- AlWO4(20-1)/AgInS2(101) interface: r²SCAN+rVV10 work of separation 0.861 J m⁻², minimum distance across the interface d_min 2.28 Å, interfacial dipole shift -0.597 eV